Computed values

Q: What does r2SCAN give for iridium indium bismuth oxide (IrIn2BiO8) (No. 65) (+0.8% biaxial strain in the (001) plane)?
A: The net moment is 0.17 μB per atom.

Q: What does HSE06 give for sodium lanthanum zirconium oxide (NaLaZr2O6) (No. 146) (-2.25% uniaxial strain along [1-100], other dimensions held)?
A: The calculated smallest direct gap is 5.701 eV, the energy relative to the unstrained cell is 6.446 meV/atom and the uniaxial stress, positive in tension is -6.448 GPa.

Q: What does GW (G₀W₀@PBE) give for LiAuH2S2 (No. 6)?
A: The calculated smallest direct gap is 1.679 eV.

Task: estimate the LDA result for intermetallic ScRhGaAl4 (No. 123).
Answer: density of states within about 0.2 eV of the Fermi level 0.277 states/eV per atom

Task: estimate the SCAN+rVV10 result for BiAsSe3 (No. 11).
Answer: volume 26.9 Å³ per atom

Task: estimate the HSE06 result for intermetallic MnPtCu2 (No. 123) (at 2.5 GPa).
Answer: calculated band gap 0.00 eV

Q: What does PET-OMat-S (machine-learned potential) give for BaCo2Si (P63/mmc) (-1.2% biaxial strain in the (0001) plane)?
A: The energy relative to the unstrained cell is 3.834 meV/atom and the mean in-plane stress, positive in tension is -2.553 GPa.

Task: estimate the TM result for TaPt4S7Se3 (No. 156).
Answer: calculated band gap 0.00 eV

Q: What does LDA give for intermetallic Ag3Pd5 (No. 12) (C2/m order with 46% unlike pairs)?
A: The density of states within about 0.2 eV of the Fermi level is 0.852 states/eV per atom and the energy relative to the Imm2 order is -10.89 meV/atom.

Q: What does MS-B86bl give for intermetallic Ru2NiAl3 (No. 123) (-1.6% uniaxial strain along [001])?
A: The density of states within about 0.2 eV of the Fermi level is 0.560 states/eV per atom, the energy relative to the unstrained cell is 2.881 meV/atom and the uniaxial stress, positive in tension is -4.369 GPa.

Task: estimate the LDA result for C6H3F5O3Se (No. 2).
Answer: calculated smallest direct gap 3.373 eV

Q: What does rev-vdW-DF2 give for titanium tin vanadium sulfide (TiSnVS6) (No. 163) (remark: doubtful)?
A: The energy of formation is -0.91 eV per atom.